DFT results

At the r²SCAN level, Sr2CaMgF8 (space group I4/mmm) (remark: doubtful: the cell and its end members may not have kept one structure) shows a mixing energy relative to SrCaF4 and SrMgF4 in the P4/mmm structure of 3.906 meV atom⁻¹.